DFT results

bare α-quartz SiO2(0001), closed by siloxane bridges, etch step (*O)4Si + HF(g) + NH3(g) → (*O)3SiF + *OH + NH3(g) (HF breaking the Si-O back bond, with NH3 as the proton's relay), cell area 1.44 nm² / rev-vdW-DF2//r²SCAN+rVV10 (remark: r2SCAN+rVV10 missed its lab check on barriers; the products lie above the transition state; the saddle covers only part of the step) / activation barrier (from the adsorbed state) 0.11 eV / transition-state energy (relative to the separated reactants) -0.81 eV
amorphous Si3N4 with 4.3 NH2 and 4.3 NH per nm², reaction N-H* + Mo(NtBu)2(NMe2)2 → N-Mo(NtBu)(NHtBu)(NMe2)2* (Mo(NtBu)2(NMe2)2 = bis(tert-butylimido)bis(dimethylamido)molybdenum), 2.33 nm² cell / HSE06-D3(BJ)//r²SCAN+rVV10 (remark: r2SCAN+rVV10 missed its lab check on barriers; a lower path may exist; its edge-sharing tetrahedra may be unusually reactive; one patch of a glass that a learned potential made; the slab has a lower form) / activation barrier (from the adsorbed state) 1.57 eV / transition-state energy (relative to the separated reactants) 0.35 eV